crystal  system  method  remark  length of the shortest adsorbate-to-surface N-W bond [Å]  length of the shortest adsorbate-to-surface N-O bond [Å]
atomic N on the unpassivated (001) facet of m-WO<sub>3</sub>  θ = 0.92 nm⁻²  r2SCAN+rVV10  at best metastable, as a reacted form is lower in r2SCAN+rVV10  1.98  1.29